DFT results

At the DFT-PBEsol level, the band of the O-H stretch of weakly hydrogen-bonded OH bonded to Si (the lower in wavenumber of 2 such; 2 modes per cell) at the reacting site before the step O-H* + SiPh(OMe)3 → O-SiPh(OMe)2* + MeOH on α-cristobalite SiO₂(101) surface with 4.9 single silanol groups per nm² (supercell cross-section 1.6 nm²) (remark: not checked against measurements; rough, from few k-points) shows a per-cell infrared absorption intensity summed over x and y in the surface plane of 1100 km/mol.